Calculated properties

scalar-relativistic r2SCAN gives an isolated pair of neutral Be and Mo atoms (lowest electronic state found, classical scattering by the repulsive part of the potential, Mo striking Be at rest, by laboratory energy) (remark: not checked against measurements) a Sn(E = 1165 eV) of 404 eV Å², a Sn(E = 3494 eV) of 658 eV Å², a Sn(E = 11647 eV) of 972 eV Å² and a Sn(E = 34940 eV) of 1190 eV Å².
r²SCAN gives an O atom (bonded to 1 In and 2 Ga; 2.73 Å from the defect) at interstitial H (charge -1; as a hydroxyl; nearest metals Zn at 2.4 Å, In at 2.6 Å, In at 3.0 Å, Ga at 3.2 Å and Ga at 3.2 Å) in a-InGaZnO4 (low density, 5.24 g/cc) (remark: not checked against measurements; a learned potential made the glass; metals trap two of the electrons, and in HSE06 such forms are almost never as stable as charge +1; includes a lasting rearrangement of the glass; without the cell's charged background, about 0.2 eV higher per unit of positive charge; with the core hole its sign may differ) an initial-state ΔBE(O 1s) vs. the O mean in the defect-free film of 0.26 eV and an initial-state O 1s core-level binding energy shift relative to the same atom in the defect-free structure of 0.01 eV.
transition-state theory on r2SCAN+rVV10 gives the reaction [C4H9O3P]H* + Ru(EtCp)(dmpd) → [C4H9O3P]Ru(EtCp)* + Hdmpd (Ru(EtCp)(dmpd) = (2,4-dimethylpentadienyl)(ethylcyclopentadienyl)ruthenium) at a full inhibitor layer of butylphosphonic acid (bound by BuPO3H2 + OH* → PC4H10O3* + H2O; 3.4 per nm²), less one molecule per cell, on a-SiO2 with an OH site density of 4.1 sites/nm² (1.45 nm² slab cell, gas phase at 10 Pa) (remark: not checked against measurements; from a constrained structure, not a true saddle; one patch of a glass that a learned potential made; the slab has a lower form; with estimated vibrations) a log10 of the site-normalised net rate (s⁻¹) at 150 °C, parallel reactions not considered of -2.3, a log10 of the site-normalised net rate (s⁻¹) at 250 °C, parallel reactions not considered of -2.4 and a log10 of the site-normalised net rate (s⁻¹) at 350 °C, parallel reactions not considered of -1.9.
RPBE//r2SCAN+rVV10 gives the reaction Hf(NEtMe)4 → Hf(NEtMe)3* + NEtMe* (dissociative adsorption) on bare wurtzite ZnO(10-10) (1.34 nm² cell) (remark: not checked against measurements; charge probably enters the slab's conduction band, so it's sensitive to the k-mesh and method; other bonds change too) an energy of reaction, from isolated reactants to product of 0.65 eV.
r²SCAN predicts that a Zn atom (neighbours O at 1.95, 2.00, 2.04 and 2.10 Å; nearest metal Zn at 2.79 Å; 2.59 Å from the defect) at interstitial H (charge +1; as a hydroxyl; nearest metals Zn at 2.4 Å, Zn at 2.6 Å, Zn at 2.6 Å, Zn at 2.6 Å and Zn at 2.7 Å) in amorphous In-Zn oxide (In:Zn = 1:2) (remark: not checked against measurements; a learned potential made the glass; the structure isn't a minimum in HSE06; without the cell's charged background, about 0.2 eV higher per unit of positive charge; with the core hole its sign may differ) has an initial-state ΔBE(Zn 1s) vs. the Zn mean in the defect-free film of 0.49 eV and an initial-state Zn 1s core-level binding energy shift relative to the same atom in the defect-free structure of 0.22 eV.
RPBE predicts that Ti substituting for Ru at the coincidence interface of RuAl(110) with Ti-terminated TiN(111) (solute coverage 1 atom per 1.64 nm², 13:21 coincidence cell, 11.3° rotation, TiN strained 1.7% and -1.2%) (remark: not checked against measurements; an idealized interface, with no sites tried inside the TiN) has a minimum segregation energy over all sites, relative to a substitutional site in bulk RuAl (negative if bound) of -0.01 eV.
harmonic transition-state theory on rev-vdW-DF2 gives dissociation of adsorbed SiH3OC(CH3)(CHC(CH3)(O)) into acac* and SiH3* on Mo(110) (acac: acetylacetonate) (remark: this method missed its lab check on barriers; it probably has a faster way to split) a 300 °C reverse rate constant per site at unit coverages, log10(k/s⁻¹) of 4.6 and a base-10 logarithm of the reactive sticking coefficient at 300 °C of 0.0.
rev-vdW-DF2 predicts that Se-site P in free-standing 1T-HfSe2 single layer (remark: a shallow level, mostly set by the cell's size; depends on the cell's size; one charge is never the lowest in HSE06 (negative U); such values missed their lab check) has a (0/-) CTL above the VBM of 0.19 eV, a (0/-) CTL below the CBM of 0.38 eV and a CTL (0/-1) w.r.t. vacuum of -5.50 eV.
ωB97M-V/SMD//B3LYP-D4 with 12 explicit outer waters predicts that the aqueous equilibrium [Mn(H2O)6]²⁺ ⇌ [Mn(OH)(H2O)5]⁺ + H⁺ (remark: this method missed its lab check; the method's mean absolute error on like measurements is 1.6 log units) has a −log₁₀ Ka (T = 25 °C) of 7.8 and a standard Gibbs free energy change for the reaction at 25 °C of 44.6 kJ mol⁻¹.
transition-state theory on rev-vdW-DF2//r2SCAN+rVV10 predicts that the reaction SiH3(NiPr2) → SiH2(NiPr2)* + H* (SiH3(NiPr2) = (diisopropylamino)silane) at a full inhibitor layer of butanethiol (bound by BuSH → C4H9S* + ½ H2; 5.7 per nm²), less one molecule per cell, on bare Ru(0001) slab (1.57 nm² slab cell, gas phase at 10 Pa) (remark: not checked against measurements; from a constrained structure, not a true saddle; the top may be a constrained point on the way into the layer; with estimated vibrations) has an activation energy for reaction out of the adsorbed state from the Arrhenius equation at 250 °C of 1.06 eV, a log10 k_fwd (k_fwd in s⁻¹, adsorbed reactant) at 250 °C of 1.8 and a decadic logarithm of the reaction probability per incident molecule at 250 °C of -12.0.
HSE06 on r2SCAN geometries gives an O atom (bonded to 3 In; 3.00 Å from the defect) at an O vacancy (charge 0; the missing O was bonded to 3 In; nearest metals In at 1.8 Å, In at 2.3 Å, In at 2.3 Å, In at 3.1 Å and In at 3.6 Å) in amorphous indium gallium zinc oxide with an atomic ratio of In:Ga:Zn = 10:1:1 (remark: such values missed their lab check; a learned potential made the glass; it may ionize in a larger cell) a ¹⁷O quadrupolar coupling constant C_Q of 4.68 MHz.
a collision-limit estimate on ωB97M(2)//PBE0-D3(BJ) predicts that the gas-phase reaction ZnCl2(SMe2) → ZnCl2 + Me2S (remark: not checked against measurements) has a log10 of the upper limit to the high-pressure-limit rate constant (s⁻¹) at 200 °C of 8.6, a log10 of the upper limit to the high-pressure-limit rate constant (s⁻¹) at 300 °C of 10.0 and a log10 of the upper limit to the high-pressure-limit rate constant (s⁻¹) at 400 °C of 10.9.
ωB97X-D3(BJ) gives the gas-phase ligand exchange Sn(N(CH3)2)4 + AlH3 → SnH(N(CH3)2)3 + AlH2(N(CH3)2) a ΔS of reaction at 1 bar and 298 K of 33.0 J/(mol K) and a zero-point energy correction to the reaction enthalpy of 6.3 kJ mol⁻¹.
PBE0-D3(BJ)/SMD//B3LYP-D4 gives ethylenediamine-assisted hydrolysis of the Si–N bond in the silicon nitride cluster model Si(NH2)3-NHSiH3 in aqueous solution (plus 3 explicit H2O, etchant conc. 1 M, proceeding associatively) (remark: this method missed its lab check) a Gibbs free energy of association of the separated reactants into the reactant complex at 25 °C of 11.3 kJ mol⁻¹, a first transition-state free energy referenced to the reactants at infinite separation (silicon–oxygen bond formation, 25 °C) of 64.7 kJ mol⁻¹, a Gibbs free energy at 25 °C of adduct intermediate Int1 referenced to the infinitely separated reactants of 57.5 kJ mol⁻¹, a TS2 free energy referenced to the free reactants (H-transfer step, T = 25 °C) of 55.0 kJ mol⁻¹, a free energy of intermediate 2 (an adduct) with respect to the isolated reactants at 25 °C of 49.5 kJ mol⁻¹ and a G(TS3, H transfer) − G(isolated reactants) at 25 °C of 47.9 kJ mol⁻¹.
ωB97M-V/SMD//B3LYP-D4 gives intermediate 1 for Si-N scission in Si(NHSiH3)2(NH2)-NHSiH3 (Si3N4 cluster model) by aqueous HF2⁻ (3 further explicit waters, etchant at 1 mol/L, associative path; at this point: adduct) a Wiberg bond order between the central Si and the leaving N of 0.75, an IAO-derived charge of the silicon center of 1.74 e, a leaving-nitrogen IAO charge of -1.18 e and a WBI(Si–F, new bond) of 0.43.
r2SCAN+rVV10 predicts that the reaction triazole → C2H2N3* + H* (by N-H scission; triazole = 1,2,4-triazole) on amorphous Al2O3 with 7.2 OH per nm² (1.11 nm² cell) (remark: one patch of a glass that a learned potential made; other bonds change too; the slab has a lower form) has a H–O bond length of the newly formed bond in the product of 0.98 Å and a N–Al bond length of the newly formed bond in the product of 1.92 Å.